First-principles data

compound, symmetry, system, theory, remark, result, experimental value
TaGaOBr4, P1, -, rev-vdW-DF2, -, volume 26.0 Å³ per atom, -
Ca8MgZn5, Amm2, -, r²SCAN, -, calculated band gap 0.00 eV, -
C4TaW2Zr, P2_1/m, "(001) surface plane, 9.0 Å thick layer", GGA-PBEsol, -, work function 3.46 eV, -
3C-Ag, -, "(311) surface plane, 9.8 Å thick layer", PET-MAD-S 1.6 (machine-learned potential), -, surface energy 1.10 J/m², Ag (Fm-3m): mean surface energy = 1.14 J/m² (crystal-vapour)
MnSb2Te4, P-1, "copper-on-manganese substitution (site 2 of 2), 1/4 substitution", GAM, not the ground state, net spin moment of the cell 14 μB; largest spin moment on one atom 4.225 μB, -
AgInSn2Te4, P2/m, "neutral silver interstitial, 32-atom cell, μi = μi(pure element)", HSE, doubtful: it includes the strain energy of another functional's geometry, formation energy 0.84 eV, -
Se6Sn2Zr, P-3m1, "neutral zirconium vacancy defect, 36-atom cell, μi = μi(pure element)", LDA, doubtful: it includes the strain energy of another functional's geometry, formation energy 6.69 eV, -
Zr2PtNi2, P4/mbm, -, BEEF-vdW, -, density of states within about 0.4 eV of the Fermi level 0.715 states/eV per atom, -
Al4Co6CuNi, I4/mmm, -, GGA-PBEsol, doubtful: the cell and its end members may not have kept one structure, energy of mixing from CuCo3Al2 and NiCo3Al2 in the P4/mmm structure 1.776 meV/atom, -
scheelite-type NaO4Re, -, "(001) surface plane, 8.7 Å thick layer", r²SCAN, -, surface energy 0.24 J/m², -
Fe3Pt2Ni, C2/m, -, r2SCAN+rVV10, -, density of states within about 0.2 eV of the Fermi level 0.575 states/eV per atom; spin polarisation near the Fermi level -47.81 %; largest spin moment on one atom 3.182 μB, -
Co3Ni4Pd, R3m, -, EAM (force field), -, bulk modulus 174 GPa, -
Ag2AlMn2S6, C2/m, -, GGA-PBEsol, -, lattice constant a 5.818 Å; lattice constant b 10.13 Å; lattice constant c 7.541 Å; density 4.265 g/cm³; mean distance to the nearest neighbour 2.309 Å; β of the conventional cell 107.3 °, -
Mg5Se4Te, I-4m2, "(100) surface plane, 4.3 Å thick layer", HSE12s, -, electron affinity 3.04 eV, -
Pb3Zn2S5, Cm, "neutral Pb vacancy (site 3 of 3), 30-atom cell, from the pure elements", GGA-PBEsol, -, formation energy 2.24 eV, -
monoclinic GaTe, C2/m, "Cl substituting for Te (site 3 of 3), 1 in 18", LDA, doubtful: it includes the strain energy of another functional's geometry, substitution energy 0.07 eV, -
AsBi3Ir4S4, R3, -, PET-OMAD-S (machine-learned potential), -, transverse speed of sound in a polycrystal 2.665 km/s; elastic Debye temperature 333.6 K, -
Cu3Ga4InY2, C222, "tin-on-gallium substitution (site 1 of 3), 1/12 substitution", HSE, -, substitution energy 0.25 eV, -
Cu3Pd, -, "thin (100)-oriented layer, approximately 7 Å thick", r²SCAN, -, work function 4.67 eV, -
Rb2CuAuCl2Br4, I4/mmm, "(100) surface, 7.4 Å film", GGA-PBEsol, -, electron affinity 5.05 eV, -
BiGdPd, F-43m, "(110) surface plane, 11.8 Å thick layer", r²SCAN, -, work function 3.63 eV, -
Ta3W, R-3m, "(0001) surface plane, 5.6 Å thick layer", r²SCAN, -, mean distance to the nearest neighbour 2.655 Å; distance between the film's outermost nuclei 4.203 Å; shortest distance between two atoms 2.465 Å, -
Bi2HfMgNi2, I-42d, "(110) surface plane, 4.4 Å thick layer", MS1, -, ionization energy 3.93 eV, -
Pb2SeTe, I4_1/amd, "(001) surface plane, 9.4 Å thick layer", TASK, -, ionization energy 4.41 eV, -